Calculated properties

When LaZnP [P63/mmc] is calculated with PET-OMAD-S (machine-learned potential), the V/N is 20.3 A^3/atom.